Calculated properties

crystal  symmetry  case  functional  electron work function [eV]
LaIr2As2  No. 129  (110) surface, 4.3 Å thin film  GGA-PBE  3.42